monoclinic (P21/c) Hf0.25Zr0.75O2 with Gd on 12.5% of the cation sites and compensating vacancies on 3.12% of the O sites, stress-free, one quasi-random Zr21Hf7Gd4O62 cell by r2SCAN+rVV10 (remark: not checked against measurements) => K_VRH 180 GPa, isotropic aggregate shear modulus, (G_V + G_R)/2 86 GPa
polar orthorhombic (Pca21) Hf0.5Zr0.5O2 with Sc on 6.25% of the cation sites and compensating vacancies on 1.56% of the O sites, stress-free, one quasi-random Hf15Zr15Sc2O63 cell by DFT (PBEsol) (remark: not checked against measurements) => K_VRH 211 GPa, isotropic aggregate shear modulus, (G_V + G_R)/2 102 GPa
polar orthorhombic (Pca21) ZrO2 with Cd on 6.25% of the cation sites and compensating vacancies on 3.12% of the O sites, stress-free, one quasi-random Zr30Cd2O62 cell by r2SCAN+rVV10 (remark: not checked against measurements) => K_VRH 202 GPa, isotropic aggregate shear modulus, (G_V + G_R)/2 94 GPa
germanium-doped tetragonal-phase ZrO2 (P42/nmc), doping level 25% of cation sites, fully relaxed, single Zr24Ge8O64 SQS by r2SCAN+rVV10 (remark: not checked against measurements; the tetragonal cell is distorted, and is tetragonal only on average) => K_VRH 160 GPa, isotropic aggregate shear modulus, (G_V + G_R)/2 48 GPa
germanium-doped tetragonal-phase ZrO2 (P42/nmc), doping level 12.5% of cation sites, fully relaxed, single Zr28Ge4O64 SQS by r2SCAN+rVV10 (remark: not checked against measurements; the tetragonal cell is distorted, and is tetragonal only on average) => K_VRH 190 GPa, isotropic aggregate shear modulus, (G_V + G_R)/2 53 GPa
polar orthorhombic (Pca21) ZrO2 with Cd on 3.12% of the cation sites and compensating vacancies on 1.56% of the O sites, fully relaxed, single Zr31CdO63 SQS by r2SCAN+rVV10 (remark: not checked against measurements) => K_VRH 207 GPa, isotropic aggregate shear modulus, (G_V + G_R)/2 102 GPa
polar orthorhombic (Pca21) Hf0.5Zr0.5O2 with In on 12.5% of the cation sites and Nb on 12.5% of the cation sites, fully relaxed, single Hf12Zr12In4Nb4O64 SQS by r2SCAN+rVV10 (remark: not checked against measurements) => K_VRH 193 GPa, isotropic aggregate shear modulus, (G_V + G_R)/2 105 GPa
Nd-doped m-ZrO2 (P21/c), 18.8 cat% Nd, with 4.69% compensating O vacancies, fully relaxed, single Zr26Nd6O61 SQS by r2SCAN+rVV10 (remark: not checked against measurements) => K_VRH 152 GPa, isotropic aggregate shear modulus, (G_V + G_R)/2 73 GPa
Pca2_1 ZrO2 with 12.5 cat.% Al filling consecutive cation layers one by one along the a axis and compensating V_O on 3.12% of O sites, Zr28Al4O62 cell at its equilibrium lattice parameters by r2SCAN+rVV10 (remark: not checked against measurements; the polar phase is strongly distorted) => K_VRH 200 GPa, isotropic aggregate shear modulus, (G_V + G_R)/2 81 GPa
Pca21-phase HfO2 doped with 12.5% Al and 6.25% Ti (cation-site basis) and containing 3.12% compensating O vacancies (O-site basis), fully relaxed, single Hf26Al4Ti2O62 SQS by r2SCAN+rVV10 (remark: not checked against measurements; the polar phase is strongly distorted; uncertain, as one strain is very soft) => K_VRH 174 GPa, isotropic aggregate shear modulus, (G_V + G_R)/2 77 GPa
monoclinic (P21/c) Hf0.5Zr0.5O2 with Mg on 3.12% of the cation sites, compensating vacancies on 1.56% of the O sites and uncompensated vacancies on 3.12% of the O sites, stress-free, one quasi-random Zr16Hf15MgO61 cell by r2SCAN+rVV10 (remark: not checked against measurements) => K_VRH 180 GPa, isotropic aggregate shear modulus, (G_V + G_R)/2 91 GPa
Pca2₁ ZrO2 with Si on 12.5% of cation sites, the dopants filling neighbouring cation planes one after another along a, Zr28Si4O64 cell at its equilibrium lattice parameters by DFT (r2SCAN) (remark: not checked against measurements) => K_VRH 202 GPa, isotropic aggregate shear modulus, (G_V + G_R)/2 89 GPa
Ce-doped polar orthorhombic (Pca2_1) HfO2 with Ce on 6.25% of cation sites, the dopants filling adjacent cation planes normal to the polar phase's c axis in turn, Hf30Ce2O64 cell at its equilibrium lattice parameters by DFT (PBEsol) (remark: not checked against measurements) => K_VRH 217 GPa, isotropic aggregate shear modulus, (G_V + G_R)/2 108 GPa
Er-doped m-Hf0.5Zr0.5O2 (P21/c), 12.5 cat% Er, with 3.12% compensating O vacancies, fully relaxed, single Hf14Zr14Er4O62 SQS by r2SCAN+rVV10 (remark: not checked against measurements) => K_VRH 185 GPa, isotropic aggregate shear modulus, (G_V + G_R)/2 89 GPa
polar orthorhombic (Pca21) ZrO2 with Y on 6.25% of the cation sites and Nb on 6.25% of the cation sites, fully relaxed, single Zr28Y2Nb2O64 SQS by DFT (LDA) (remark: not checked against measurements) => K_VRH 219 GPa, isotropic aggregate shear modulus, (G_V + G_R)/2 107 GPa
polar orthorhombic (Pca21) HfO2 with Ca on 6.25% of the cation sites and Mo on 6.25% of the cation sites, stress-free, one quasi-random Hf28Ca2Mo2O64 cell by hybrid DFT (HSE06) (remark: not checked against measurements) => K_VRH 170 GPa, isotropic aggregate shear modulus, (G_V + G_R)/2 99 GPa
polar orthorhombic (Pca21) Hf0.5Zr0.5O2 with Zn on 9.38% of the cation sites and compensating vacancies on 4.69% of the O sites, fully relaxed, single Zr15Hf14Zn3O61 SQS by DFT (PBEsol) (remark: not checked against measurements) => K_VRH 189 GPa, isotropic aggregate shear modulus, (G_V + G_R)/2 82 GPa
polar orthorhombic (Pca21) HfO2 with N on 9.38% of the anion sites and compensating vacancies on 4.69% of the O sites, stress-free, Hf32O55N6 cell by hybrid DFT (HSE06) (remark: not checked against measurements; the polar phase is strongly distorted) => K_VRH 218 GPa, isotropic aggregate shear modulus, (G_V + G_R)/2 102 GPa
polar orthorhombic (Pca21) ZrO2 with Al on 12.5% of the cation sites and Nb on 12.5% of the cation sites, stress-free, one quasi-random Zr24Al4Nb4O64 cell by DFT (r2SCAN) (remark: not checked against measurements; uncertain, as one strain is very soft) => K_VRH 137 GPa, isotropic aggregate shear modulus, (G_V + G_R)/2 68 GPa
polar orthorhombic (Pca21) HfO2 with Te on 6.25% of the cation sites, fully relaxed, single Hf30Te2O64 SQS by hybrid DFT (HSE06) (remark: not checked against measurements) => K_VRH 208 GPa, isotropic aggregate shear modulus, (G_V + G_R)/2 113 GPa
polar orthorhombic (Pca21) ZrO2 with Ba on 3.12% of the cation sites and Ta on 6.25% of the cation sites, fully relaxed, single Zr29Ta2BaO64 SQS by hybrid DFT (HSE06) (remark: not checked against measurements) => K_VRH 189 GPa, isotropic aggregate shear modulus, (G_V + G_R)/2 100 GPa
polar orthorhombic (Pca21) ZrO2 with Gd on 12.5% of the cation sites and Nb on 12.5% of the cation sites, fully relaxed, single Zr24Gd4Nb4O64 SQS by DFT (r2SCAN) (remark: not checked against measurements; uncertain, as one strain is very soft) => K_VRH 150 GPa, isotropic aggregate shear modulus, (G_V + G_R)/2 88 GPa
polar orthorhombic (Pca21) ZrO2 with Yb on 18.8% of the cation sites and compensating vacancies on 4.69% of the O sites, fully relaxed, single Zr26Yb6O61 SQS by DFT (r2SCAN) (remark: not checked against measurements; the polar phase is strongly distorted) => K_VRH 189 GPa, isotropic aggregate shear modulus, (G_V + G_R)/2 82 GPa
Mg/Mo co-substituted ZrO2 (monoclinic, P21/c) with cation fractions of 3.12% and 3.12%, respectively, fully relaxed, single Zr30MgMoO64 SQS by r2SCAN+rVV10 (remark: not checked against measurements) => K_VRH 161 GPa, isotropic aggregate shear modulus, (G_V + G_R)/2 89 GPa
polar orthorhombic (Pca21) HfO2 with Nd on 6.25% of the cation sites and compensating vacancies on 1.56% of the O sites, fully relaxed, single Hf30Nd2O63 SQS by r2SCAN+rVV10 (remark: not checked against measurements) => K_VRH 212 GPa, isotropic aggregate shear modulus, (G_V + G_R)/2 108 GPa
Ga/V co-substituted Hf0.5Zr0.5O2 (monoclinic, P21/c) with cation fractions of 9.38% and 9.38%, respectively, fully relaxed, single Hf13Zr13Ga3V3O64 SQS by r2SCAN+rVV10 (remark: not checked against measurements) => K_VRH 195 GPa, isotropic aggregate shear modulus, (G_V + G_R)/2 81 GPa
cerium-doped tetragonal-phase ZrO2 (P42/nmc), doping level 25% of cation sites, fully relaxed, single Zr24Ce8O64 SQS by r2SCAN+rVV10 (remark: not checked against measurements) => K_VRH 177 GPa, isotropic aggregate shear modulus, (G_V + G_R)/2 69 GPa
polar orthorhombic (Pca21) HfO2 with Y on 6.25% of the cation sites, compensating vacancies on 1.56% of the O sites and uncompensated vacancies on 3.12% of the O sites, stress-free, one quasi-random Hf30Y2O61 cell by DFT (r2SCAN) (remark: not checked against measurements; an electronic state is unsure) => K_VRH 207 GPa, isotropic aggregate shear modulus, (G_V + G_R)/2 106 GPa
tetragonal (P42/nmc) ZrO2 co-doped with 12.5 at.% Ga and 12.5 at.% Ta (cation basis), fully relaxed, single Zr24Ga4Ta4O64 SQS by r2SCAN+rVV10 (remark: not checked against measurements; the tetragonal cell is distorted, and is tetragonal only on average) => K_VRH 174 GPa, isotropic aggregate shear modulus, (G_V + G_R)/2 47 GPa
Ga/Nb co-substituted Hf0.5Zr0.5O2 (monoclinic, P21/c) with cation fractions of 12.5% and 12.5%, respectively, fully relaxed, single Hf12Zr12Ga4Nb4O64 SQS by r2SCAN+rVV10 (remark: not checked against measurements) => K_VRH 200 GPa, isotropic aggregate shear modulus, (G_V + G_R)/2 83 GPa
polar orthorhombic (Pca21) Hf0.5Zr0.5O2 with Al on 18.8% of the cation sites and compensating vacancies on 4.69% of the O sites, fully relaxed, single Hf13Zr13Al6O61 SQS by hybrid DFT (HSE06) (remark: not checked against measurements) => K_VRH 134 GPa, isotropic aggregate shear modulus, (G_V + G_R)/2 85 GPa
polar orthorhombic (Pca21) Hf0.5Zr0.5O2 with Al on 3.12% of the cation sites, Sc on 3.12% of the cation sites and compensating vacancies on 1.56% of the O sites, stress-free, one quasi-random Hf15Zr15AlScO63 cell by DFT (PBEsol) (remark: not checked against measurements) => K_VRH 201 GPa, isotropic aggregate shear modulus, (G_V + G_R)/2 98 GPa